Calculated properties

SnGe [Pmm2] was studied in AM05, where its near-Fermi-level density of states (DOS, window half-width ≈ 0.2 eV) equals 0.068 states/eV per atom.
Within DFT-r2SCAN, AlAs₃B₃N [Pm, no. 6] is found to have a near-Fermi-level density of states (DOS, window half-width ≈ 0.2 eV) of 0.211 states/eV per atom.
AgIn₃La [I4mm, no. 107] was studied in DFT-r2SCAN, where its near-Fermi-level density of states (DOS, window half-width ≈ 0.2 eV) equals 0.263 states/eV per atom, its orientationally averaged unscreened plasma frequency equals 3.597 eV, its free-carrier plasma energy in the ab plane equals 4.169 eV, its Drude plasma frequency for light polarized along c equals 2.013 eV, its direction-averaged resistivity scaling figure of merit (ρ0λ) equals 31.11 10⁻¹⁶ Ω m² and its (ρλ)_ab equals 24.30 10⁻¹⁶ Ω m².
C₂CuY [Amm2, no. 38] was studied in DFT-PBEsol, where its near-Fermi-level density of states (DOS, window half-width ≈ 0.2 eV) equals 0.217 states/eV per atom, its mean Fermi speed equals 5.396 10⁵ m/s, its orientationally averaged unscreened plasma frequency equals 3.956 eV and its direction-averaged resistivity scaling figure of merit (ρ0λ) equals 19.09 10⁻¹⁶ Ω m².
Within HSE12s, InNSn₂ [R3̄m, no. 166] is found to have a near-Fermi-level density of states (DOS, window half-width ≈ 0.2 eV) of 0.302 states/eV per atom and a mean Fermi speed of 11.06 10⁵ m/s.
BaSi₂ [P6/mmm, no. 191] (-1% equibiaxial strain in (112̄0)) was studied in rSCAN, where its near-Fermi-level density of states (DOS, window half-width ≈ 0.2 eV) equals 0.585 states/eV per atom and its mean Fermi speed equals 5.841 10⁵ m/s.
γ''-NbNi3 [I4/mmm] was studied in r²SCAN+SOC, where its near-Fermi-level density of states (DOS, window half-width ≈ 0.2 eV) equals 0.398 states/eV per atom and its mean Fermi speed equals 4.187 10⁵ m/s.
Within v2-sregTM, AuBa₂ [Cmce, no. 64] is found to have a near-Fermi-level density of states (DOS, window half-width ≈ 0.2 eV) of 0.938 states/eV per atom.
AgAuSn [F-43m] was studied in AM05, where its near-Fermi-level density of states (DOS, window half-width ≈ 0.2 eV) equals 0.365 states/eV per atom, its mean Fermi speed equals 11.26 10⁵ m/s, its single-crystal elastic constant C11 equals 102.9 GPa, its single-crystal elastic constant C12 equals 90.24 GPa and its single-crystal elastic constant C44 equals 9.79 GPa.
Within AM05, AuPtRuTi [Pmmm, no. 47] (lattice fixed to that of TiRuIrPt) is found to have a near-Fermi-level density of states (DOS, window half-width ≈ 0.2 eV) of 0.645 states/eV per atom and a mean Fermi speed of 3.507 10⁵ m/s.
Within DFT-PBEsol, GaTaV [Imma, no. 74] (-0.5% equibiaxial strain in (100)) is found to have a near-Fermi-level density of states (DOS, window half-width ≈ 0.2 eV) of 0.725 states/eV per atom, an energy relative to the unstrained structure of 0.823 meV/atom and a mean biaxial stress (tension positive) of -1.706 GPa.
CuIrN₂Sr₂ [Pmmm, no. 47] was studied in WC, where its near-Fermi-level density of states (DOS, window half-width ≈ 0.2 eV) equals 0.285 states/eV per atom.